Calculated properties

[PET-OMat-S+D3(BJ) (machine-learned potential)] BaCa2NSb (P4/mmm): B_0 = 52 GPa
[HSE06@PBE] cubic strontium difluoride: theoretical electronic band gap = 9.0 eV
[LDA] Pt2Se3Te (P3m1), sheet, 3 layers (remark: doubtful): E_vac − E_F = 5.1 eV
[PET-OMAD-S (machine-learned potential)] TiTaNbAl9 (Cm): enthalpy of formation = -0.4 eV per atom
[PBE] ordered In0.6Ga0.4As (#8), (010) face, d_slab = 8.5 Å: surface energy γ = 0.5 J/m2
[LDA] t-hafnium(IV) oxide, (100) face, d_slab = 10.8 Å: valence band maximum below the vacuum level = 6.2 eV
[PBEsol] LaNi2P2 (I4/mmm), (100) surface, 8.0 Å film: E_vac − E_F = 4.0 eV
[PBEsol] Mg1 Ni1 (#221), (110) face, d_slab = 6.4 Å: E_vac − E_F = 4.2 eV
[PBEsol] ordered AlP0.5As0.5 (#31), (100) face, d_slab = 7.9 Å: mean distance to the closest neighbouring atom = 2.367 angstrom, separation of the film's two opposite outermost atomic planes = 6.517 angstrom, minimum nearest-neighbour distance = 2.331 angstrom
[PW91] zinc-blende SiGe (F-43m) (remark: doubtful: it includes the strain energy of another functional's geometry): enthalpy of mixing ΔH_mix with respect to pure Fd-3m silicon and Fd-3m germanium = 27.28 meV per atom
[PBEsol] O4 V1 W1 (#31): density of states N(E) averaged over approximately E_F ± 0.4 eV = 0.455 states/eV per atom, spin polarization ratio near the Fermi energy = 32.36 %, largest local magnetic moment (spin contribution) = 1.344 Bohr magnetons
[PBEsol] GaVGe2 (P3m1): density of states N(E) averaged over approximately E_F ± 0.2 eV = 0.733 states/eV per atom
[PBEsol] N4 Ta3 W1 (#187), Mo dopant on a Ta site (site 2 of 2), 1 in every 12 substituted (remark: doubtful: the cell isn't fully relaxed): density of states N(E) averaged over approximately E_F ± 0.4 eV = 0.325 states/eV per atom
[PBEsol] corundum divanadium trioxide (#167) (remark: doubtful): density of states N(E) averaged over approximately E_F ± 0.2 eV = 0.303 states/eV per atom, spin polarization ratio near the Fermi energy = 19.34 %
[PET-MAD-S 1.6 (machine-learned potential)] magnesium ditantalate (MgTa2O6) (#136), (001) face, d_slab = 18.5 Å: surface energy γ = 2.3 J/m2
[SevenNet-l3i5 (machine-learned potential)] rocksalt cadmium monoxide, P dopant on an O site, 1 in every 16 substituted: substitution energy E_sub = 3.2 eV